beta-Ga2O3 in #12, As at an interstitial site, charge state +5, free-carrier scattering neglected, defect concentration 1 × 10²⁰ cm⁻³, directionally averaged by r²SCAN + T-matrix and Boltzmann transport (remark: this method missed its lab check on dopants that give free carriers; the defect's scattering is probably a little low) → lattice thermal conductivity at 200 K 16.5 W/(m K), lattice thermal conductivity at 400 K 9.18 W/(m K), lattice thermal conductivity at 600 K 6.60 W/(m K)
AlNi in #221, cleavage fracture on a (110) plane decorated with Al_Ni substitutional defects, Al coverage 2.16 nm⁻², or 1 per 4 primitive cells of the plane, charge-neutral cell, cleaved across a 2.02 Å interplanar gap, both faces terminated by Ni and Al by r2SCAN → traction (at a rigid opening of 2.2 Å) 3.13 GPa